Computed values

[ωB97M-V//r2SCAN+rVV10] methylated amorphous SiO2 (a model of SiOCH), with 2.8 Si-CH3 and 1.4 OH per nm², reaction [C4H6O2]H* + RuO4 → [C4H6O2]ORuO2(OH)* at a full inhibitor layer of butanoic acid (bound by nPrCOOH + OH* → C4H7O2* + H2O; 0.7 per nm²), 1.45 nm² cell (remark: not checked against measurements; its electronic state is in doubt; one patch of a glass that a learned potential made; the slab may have a lower form): E_TS − E(separated reactants) = 0.68 eV, reaction barrier from the adsorbed state = 1.11 eV